Simulation summary

[HISS] O interstitial near the Si(111) interface with SiO2, d = 0.7 Å into Si from interface 1, 2-fold Si coordination for q = 0, 2-fold for q = -2 (remark: one site in one model; its rebonding leaves an atom further out short of a bond; the same calculation in HSE06 missed its lab check): effective correlation energy U (negative for negative-U behavior), charge state -1 = -2.31 eV
[HISS] V_Si near the nitrided SiO2/4H-SiC interface on the polar faces, 3.2 Å into the 4H-SiC from interface 1, the Si face, (0001), of 4H-SiC against nitrided SiO2, at a site bonded to 4 C (remark: one site in one model; the defect moves or rebonds away from this site; its rebonding leaves an atom further out short of a bond; a broken-symmetry spin state; the same calculation in HSE06 missed its lab check): effective correlation energy U (negative for negative-U behavior), charge state +1 = 0.94 eV, effective correlation energy U (negative for negative-U behavior), charge state 0 = 0.10 eV
[r²SCAN] interstitial O near the SiO2/GaN interfaces on both polar faces, 0.2 Å into the GaN from interface 1, the Ga face, (0001), of GaN against SiO2, bonded to 4 Ga at charge +2, bonded to 3 Ga at charge -2 (remark: one site in one model; includes a wider rearrangement of the stack; the defect moves or rebonds away from this site; not converged with the cell's size; its depth differs with its charge; the same calculation in HSE06 missed its lab check): effective correlation energy U (negative for negative-U behavior), charge state 0 = 0.55 eV